Simulation summary

[DFT-PBEsol] Hf2TaC2 (hafnium tantalum carbide) (R-3m, No. 166): ħω_p (directional average) = 3.671 eV, ħω_p,ab = 3.606 eV, bare c-axis plasma frequency ωp,c = 3.797 eV, direction-averaged ρλ = 12.74 10⁻¹⁶ Ω m², ρ0λ within the basal plane = 12.28 10⁻¹⁶ Ω m², bulk resistivity × MFP, c direction = 13.77 10⁻¹⁶ Ω m²
[DFT-PBEsol] intermetallic Hf2Au3Ag (P4mm, No. 99): ħω_p (directional average) = 2.468 eV, ħω_p,ab = 2.623 eV, bare c-axis plasma frequency ωp,c = 2.124 eV, direction-averaged ρλ = 28.25 10⁻¹⁶ Ω m², ρ0λ within the basal plane = 23.88 10⁻¹⁶ Ω m², bulk resistivity × MFP, c direction = 44.54 10⁻¹⁶ Ω m²
[DFT-PBEsol] intermetallic SrLaAgSn (F-43m, No. 216) (remark: doubtful): ħω_p (directional average) = 2.203 eV, direction-averaged ρλ = 50.01 10⁻¹⁶ Ω m²
[DFT-PBEsol] intermetallic Ti3NbNi2 (P4/mmm, No. 123): ħω_p (directional average) = 4.271 eV, ħω_p,ab = 4.640 eV, bare c-axis plasma frequency ωp,c = 3.415 eV, direction-averaged ρλ = 7.699 10⁻¹⁶ Ω m², ρ0λ within the basal plane = 6.354 10⁻¹⁶ Ω m², bulk resistivity × MFP, c direction = 13.36 10⁻¹⁶ Ω m²
[DFT-r2SCAN] intermetallic CaYRh2 (P4/mmm, No. 123): ħω_p (directional average) = 5.750 eV, ħω_p,ab = 5.823 eV, bare c-axis plasma frequency ωp,c = 5.602 eV, direction-averaged ρλ = 12.90 10⁻¹⁶ Ω m², ρ0λ within the basal plane = 12.55 10⁻¹⁶ Ω m², bulk resistivity × MFP, c direction = 13.69 10⁻¹⁶ Ω m²
[DFT-PBEsol] dimagnesium stannide (P63/mmc, No. 194), lattice parameters set to Mg2Ga values: ħω_p (directional average) = 8.164 eV, ħω_p,ab = 8.660 eV, bare c-axis plasma frequency ωp,c = 7.069 eV, direction-averaged ρλ = 9.542 10⁻¹⁶ Ω m², ρ0λ within the basal plane = 8.972 10⁻¹⁶ Ω m², bulk resistivity × MFP, c direction = 10.93 10⁻¹⁶ Ω m²
[DFT-r2SCAN] intermetallic Al2ScZn (F-43m, No. 216), lattice parameters set to Mg2ScZn values: ħω_p (directional average) = 6.745 eV, direction-averaged ρλ = 8.199 10⁻¹⁶ Ω m²
[DFT-r2SCAN] Zn2Ni3As (zinc nickel arsenide) (R-3m, No. 166): ħω_p (directional average) = 4.668 eV, ħω_p,ab = 3.415 eV, bare c-axis plasma frequency ωp,c = 6.485 eV, direction-averaged ρλ = 10.71 10⁻¹⁶ Ω m², ρ0λ within the basal plane = 16.30 10⁻¹⁶ Ω m², bulk resistivity × MFP, c direction = 6.348 10⁻¹⁶ Ω m²
[DFT-PBEsol] Sc3AlO (scandium aluminum oxide) (Pm-3m, No. 221): ħω_p (directional average) = 3.714 eV, direction-averaged ρλ = 13.31 10⁻¹⁶ Ω m², νH = 0.234, longitudinal wave velocity of the polycrystalline aggregate = 7.533 km s⁻¹, polycrystalline transverse sound velocity = 4.437 km s⁻¹, Debye temperature from elastic wave velocities = 577.2 K
[r²SCAN+rVV10] ZnCd2 (Fm-3m): ħω_p (directional average) = 8.888 eV, direction-averaged ρλ = 8.804 10⁻¹⁶ Ω m²
[DFT-PBEsol] MgLu3O (magnesium lutetium oxide) (Pm-3m, No. 221): ħω_p (directional average) = 3.373 eV, direction-averaged ρλ = 19.18 10⁻¹⁶ Ω m², νH = 0.219, longitudinal wave velocity of the polycrystalline aggregate = 4.101 km s⁻¹, polycrystalline transverse sound velocity = 2.460 km s⁻¹, Debye temperature from elastic wave velocities = 298.2 K
[DFT-r2SCAN] intermetallic Sr5In (R32, No. 155): ħω_p (directional average) = 1.908 eV, ħω_p,ab = 1.819 eV, bare c-axis plasma frequency ωp,c = 2.076 eV, direction-averaged ρλ = 30.56 10⁻¹⁶ Ω m², ρ0λ within the basal plane = 35.14 10⁻¹⁶ Ω m², bulk resistivity × MFP, c direction = 24.24 10⁻¹⁶ Ω m²